Calculated properties

When CrAmTeO6 in P-31c is calculated with hybrid DFT (HSE06), the max. abs. magnetic moment per Am atom (within atomic spheres) is 5.49 μB and the max. abs. magnetic moment per Cr atom (within atomic spheres) is 2.45 μB.
When rhombohedral SrWF₆ in R3̄, rhombohedral is calculated with r2SCAN+U, the EFG tensor eigenvalue Vzz for Sr is -2.34 ×10²¹ V/m², the asymmetry parameter of the electric field gradient at Sr is 0.00, the unsigned quadrupole coupling constant (QCC) of Sr is 17.2 MHz, the max. NQR freq. (Sr) is 2.87 MHz, the EFG tensor eigenvalue Vzz for W is 31.5 ×10²¹ V/m² and the asymmetry parameter of the electric field gradient at W is 0.00.
When rhombohedral Ba₂Ni₅Zn₁₂ in R3̄m, rhombohedral is calculated with DFT (r2SCAN), the spectral position of the reflectivity minimum is 480 nm and the dip reflectivity R_dip is 52 %.
We ran DFT (r2SCAN) on tetragonal SrPt₂CuAl in I4̄m2, tetragonal and found that its 400–700 nm absorption cross section per volume of a sphere in water in the small-particle limit is 20 μm²/μm³ and its 700–1350 nm absorption cross section per volume of a sphere in water in the small-particle limit is 7.8 μm²/μm³.